amorphous In-Ga-Zn oxide (In:Ga:Zn = 4:2:3), O atom (bonded to 3 Ga and 1 Zn; 4.00 Å from the defect) at interstitial H (charge -1; as a hydroxyl; nearest metals Zn at 2.7 Å, Ga at 2.7 Å, Zn at 2.7 Å, In at 2.8 Å and In at 3.0 Å) | LAK on r²SCAN geometries (remark: such values missed their lab check; a learned potential made the glass; metals trap two of the electrons, and in HSE06 such forms are almost never as stable as charge +1; includes a lasting rearrangement of the glass) | oxygen-17 quadrupolar coupling C_Q 2.34 MHz
gaseous Ca(dmamp)2, dmamp: 1-dimethylamino-2-methyl-2-propoxo | PBE0-D3(BJ) | minimum Ca-O distance from the central atom to a ligand 2.121 Å | longest Ca-O bond length, centre to ligand 2.124 Å | minimum Ca-N distance from the central atom to a ligand 2.498 Å | longest Ca-N bond length, centre to ligand 2.510 Å | intrinsic atomic orbital (IAO) charge of the central Ca atom 1.81 e | Q_Bader of the central Ca 1.60 e
4H-silicon carbide, complex of an interstitial F atom and a B atom occupying a C lattice site (F_{i}–B_{C}), 4H polytype, charge 0, Cs symmetry, local vibrational mode: the highest of 2, shared by the defect's B and F | DFT-r2SCAN (remark: may lie within the host's longitudinal optical band) | change in harmonic wavenumber when the defect's boron-11 atom is replaced by boron-10 20.3 1/cm
Al2O3/GaN(0001) interface, O atom (bonded to 3 Al at 1.73 to 1.84 Å; 1.4 Å from the defect's centre; 3.6 Å into the amorphous Al2O3 from the interface at the Ga face (0001) of GaN) at an O vacancy (charge +2; 2.7 Å into the amorphous Al2O3 from the interface at the Ga face (0001) of GaN) in a stack | PBEsol ΔSCF on HSE06 geometries (remark: atoms' shifts narrowly missed their lab check; one small model of the interface; the glass has partly ordered; includes a wider rearrangement of the stack; atoms move off their sites) | XPS binding-energy shift of O 1s from the same atom's defect-free value 1.55 eV | initial-state contribution to the O 1s core-level shift relative to the same atom without the defect 1.31 eV | ΔE_B^final(O 1s), screening term only, vs. the same atom without the defect 0.24 eV
beta-silicon nitride, Fe atom occupying a Si lattice site (Fe_{Si}), charge -2, spin 2, about Cs symmetry, nucleus: Si with 4 N at 1.65 to 1.75 Å, 2.99 Å from the atom with the most spin | DD-PBE0 on HSE06 geometries (remark: the isotropic part lacks core polarization) | isotropic HFCC of ²⁹Si -0.42 MHz | ²⁹Si dipolar hyperfine coupling T (A∥ = a_iso + 2T) -0.55 MHz
w-AlN:In with In at 33.3% of cation sites, (0001) film, +2% biaxial strain, one Al32In16N48 SQS | r²SCAN+rVV10 (remark: not checked against measurements) | clamped static relative permittivity perpendicular to the c axis 9.55 | clamped static relative permittivity along the c axis 10.92
Au [Fm-3m], Ca on Au's site at the intrinsic stacking fault on (111) | PBEsol on rescaled r²SCAN geometries (VASP) (remark: not checked against measurements) | ΔE_seg (site adjacent to the fault plane, nearest position, negative = segregation favored) -0.039 eV
wurtzite AlN with In on 16.7% of the cation sites, with the dopants filling adjacent basal planes in turn, stress-free, Al40In8N48 cell | DFT-r2SCAN | clamped static relative permittivity perpendicular to the c axis 8.53 | clamped static relative permittivity along the c axis 9.61
gas-phase dissociation BMe(AsH3)⁺ → B(AsH3) + CH3⁺ | ωB97M-V//ωB97X-D3(BJ) (remark: not checked against measurements) | D(0 K) 7.04 eV
clean Ru(0001), reaction Ru(EtCp)2 → C14H17Ru* + H* (by C-H scission; Ru(EtCp)2 = bis(ethylcyclopentadienyl)ruthenium) at a full inhibitor layer of 1,2-ethanedithiol (bound by ethanedithiol → C2H5S2* + ½ H2; 3.2 per nm²), simulation cell cross-section 1.57 nm² | rev-vdW-DF2//r²SCAN+rVV10 (remark: not checked against measurements; the inhibitors move aside, over an unknown barrier) | energy of the transition state with respect to the separated reactants 0.60 eV | activation barrier from the adsorbed state 1.27 eV | increase in TS energy caused by the inhibitor, relative to the uninhibited surface, each at its best site 2.44 eV
interstitially segregated O at the Σ3 (111)[1-10] STGB in bcc W, boundary area 0.17 nm² per oxygen atom, laterally clamped tension normal to the boundary at 0 K, bicrystal with 30 sites, least width 4.5 Å, boundary spacing 14 Å, clean bicrystal length as gauge length, tension counted positive | DFT-PBEsol (remark: not fully relaxed) | normal traction at 12% strain 12.7 GPa
TiO2 in the anatase structure with Ti-site substitution of 1 Sn per 8 f.u., (101) film at -2% biaxial strain, space group Cm, the ideal anatase cell's axes, single domain at 0 K and fixed strain | r²SCAN+rVV10 with PBEsol's Born charges and ε∞ (remark: this method missed its lab check) | Tr(ε_static)/3 39.4 | through-thickness static relative permittivity 58.4 | static k-value in the a direction 57.8 | b-axis static k value 37.6 | c-axis static κ 22.8
InGaZnO4 (amorphous, quench rate = 3 K/ps), In atom (bonded to 6 O at 1.99 to 2.52 Å), defect-free, melt-quenched sample 8 | r²SCAN with semicore states (remark: such values missed their lab check, which had only other elements; a learned potential made the glass) | ¹¹⁵In NQCC (C_Q) -375 MHz
2×1-reconstructed silicon (100) surface with each dimer capped by one NH2 and one H, every NH2 at the same end along the row, reaction N-H* + BCl3 → N-BCl2* + HCl (first ligand exchange), slab area 1.18 nm² per cell | RPBE//r²SCAN+rVV10 (remark: r2SCAN+rVV10 missed its lab check on barriers) | activation energy from the adsorbed state 0.37 eV | barrier height measured from the separated reactants 0.22 eV | reverse barrier (from an intermediate) 0.56 eV | maximum rise in energy from any state to a later one on the full reaction and desorption profile 0.37 eV
gas-phase ion-pair dissociation e⁻ + SiCl2(OH) → SiCl(OH)⁺ + Cl⁻ + e⁻ | PBE0-D3(BJ)//ωB97X-D3(BJ) (remark: not checked against measurements) | thermodynamic threshold energy at 0 K 8.62 eV
IrF3_ads on iridium (211) | optB88-vdW//rev-vdW-DF2 (remark: the same calculation in rev-vdW-DF2 missed its lab check on binding energies; some starts fell apart, so it may be short-lived) | adsorption free energy in the harmonic approximation at 200 °C and 10 Pa -3.07 eV | adsorption free energy in the harmonic approximation at 300 °C and 10 Pa -2.78 eV | adsorption free energy in the harmonic approximation at 400 °C and 10 Pa -2.50 eV
Ir substituting for Al at the metastable form of the coincidence interface of IrAl(110) with O-terminated α-quartz SiO2(0001), 1 antisite/1.27 nm², 10:6 surface-cell match, twist angle 0°, strain in SiO2 of 1.4% and -0.6% | RPBE (remark: the same calculation in r2SCAN missed its lab check; an idealized interface, with no sites tried inside the SiO2; the partner has distorted; the clean interface may be only metastable; the conductor would break within itself first; the fracture surfaces are metastable; the bare oxygen-rich face may have a lower form) | Rice–Wang ΔW_sep per antisite atom (IrAl fracture surface, < 0 embrittling) -0.67 eV
molybdenum disilicide [I4/mmm, tetragonal], C11b phase, under uniaxial compressive stress along [100] | RPBE (remark: past the first instability in r2SCAN) | compressive Cauchy stress at a compressive strain of 12% 44.8 GPa | compressive Cauchy stress at a compressive strain of 14% 49.9 GPa | compressive Cauchy stress at a compressive strain of 15% 50.5 GPa | compressive Cauchy stress at a compressive strain of 15.5% 50.4 GPa | compressive Cauchy stress at a compressive strain of 16% 18.8 GPa
Mo_Si defect in a free-standing MoSi2N4 monolayer | DFT-HSE06 (remark: a charge is only barely stable; such values missed their lab check) | (0/-1) defect level above the top of the valence band 2.27 eV | (0/-1) defect level below the bottom of the conduction band 0.01 eV | absolute (0/-1) transition level (vacuum level = 0) -3.52 eV
cleavage of the Ge–H bond in the SiGe cluster model GeH2(SiH3)-H by aqueous F⁻, microsolvated by 3 additional H2O, c(etchant) = 1 mol/L, direct path without an adduct | PBE0-D3(BJ)/SMD//B3LYP-D4 (remark: this method missed its lab check; ωB97M-V's barriers for Ge and SiGe are far above those from measured etch rates) | activation free energy at 25 °C (largest rise from the reactants or any earlier minimum) 175.9 kJ mol⁻¹ | log10 of the per-bond transition state theory rate in s⁻¹ at 25 °C in 1 M etchant -18.0
TaCl5(a) → TaCl4(a) + Cl(a) on the Al-terminated (110) face of Al3Ta | RPBE//rev-vdW-DF2 (remark: this method puts whole depositions too far uphill; the program warned about an electronic state) | reaction energy E_rxn, non-interacting separate adsorbates -0.95 eV
Si-terminated CoSi2(111) with one Co atom 3.8 Å below the surface replaced by Ag | BEEF-vdW on rescaled rev-vdW-DF2 geometries (remark: the same calculation in rev-vdW-DF2 missed its lab check on pure metals; the thin clean slab is slightly more stable with its upper planes slid) | Ag_Co defect formation energy (μ_Ag from solid Ag, μ_Co from ferromagnetic bulk Co) 3.09 eV
O* on clean Ti(0001), areal density of adsorbates: 0.84 nm⁻² | rev-vdW-DF2 (remark: the same calculation in r2SCAN+rVV10 missed its lab check; the program warned about an electronic state) | adsorption energy (negative if bound) -9.14 eV | adsorption energy referenced to half a gas-phase O2 molecule -6.05 eV
2H-WS2 [P63/mmc], Ir on W's site | DD-RSH-CAM | PL band width W(300 K) for electron capture by the 0 state 0.21 eV